With WC, we obtain for BaCaNH (P6₃mc) a median photon energy of the optical transitions of 4.205 eV. Calculations on Ca3Mg2Li2P4 (P-3m1) with G0W0+BSE yield a median photon energy of the optical transitions of 4.779 eV.